Calculated properties

intermetallic TiCr5 (C2/m, No. 12), (010) biaxial strain, ε = -1.6% | DFT-LDA | density of states within about 0.2 eV of the Fermi energy 0.666 states/eV per atom
intermetallic Hf2CrIn (P4/mmm, No. 123) | HSE03+SOC | density of states within about 0.2 eV of the Fermi energy 0.408 states/eV per atom | avg. Fermi velocity vF 4.016 10⁵ m/s
TiIrGe (titanium iridium germanide) (P-6m2, No. 187) | v2-sregTM | density of states within about 0.2 eV of the Fermi energy 0.680 states/eV per atom | avg. Fermi velocity vF 4.152 10⁵ m/s
Ba2CoAuN (barium cobalt gold nitride) (P4/mmm, No. 123) | DFT (PBEsol) | density of states within about 0.2 eV of the Fermi energy 0.455 states/eV per atom
intermetallic SrCa3Cu (Pm-3m, No. 221), in the unit cell of SrCa3Pt | r2SCAN+rVV10 (remark: doubtful) | density of states within about 0.2 eV of the Fermi energy 1.047 states/eV per atom
Ge3SiTa2 (C2, No. 5) | vdW-DF3-opt2 | density of states within about 0.2 eV of the Fermi energy 0.309 states/eV per atom
Cu3VS4 (P-43m) | revTPSS | density of states within about 0.2 eV of the Fermi energy 0.199 states/eV per atom
C54-titanium disilicide, +2.4% strain along [100], no Poisson relaxation | DFT (PBEsol) | density of states within about 0.2 eV of the Fermi energy 0.366 states/eV per atom | strain energy per atom 7.882 meV atom⁻¹ | uniaxial stress (tension positive) 7.285 GPa